Computed values

Formula  Case  Functional  Remark  Result
amorphous oxide with a metal composition of In:Ga:Zn = 1:3:6  13 non-hydroxyl O atoms (those within 4 Å of the defect) at interstitial H (charge +1; as a hydroxyl; nearest metals Zn at 2.2 Å, Zn at 2.4 Å, Ga at 2.4 Å, In at 2.7 Å and Zn at 2.8 Å)  r²SCAN  not checked against measurements; a learned potential made the glass; without the cell's charged background, about 0.2 eV higher per unit of positive charge  initial-state contribution to the mean oxygen 1s binding-energy shift from the same atoms in the absence of the defect 0.13 eV
amorphous Ga-Zn oxide (Ga:Zn = 5:1)  O atom (neighbours Ga at 1.89 Å (which has 5 O), Ga at 2.00 Å (5 O), Zn at 2.06 Å (5 O), Ga at 2.07 Å (5 O); 3.49 Å from the defect) at interstitial H (charge -1; as H on metal; nearest metals Ga at 1.6 Å, Ga at 2.7 Å, Ga at 3.2 Å, Ga at 3.2 Å and Zn at 3.4 Å)  r²SCAN  such values missed their lab check; a learned potential made the glass; usually not the lowest form at this charge; includes a lasting rearrangement of the glass  C_Q(¹⁷O) 3.03 MHz; electric field gradient asymmetry parameter 0.26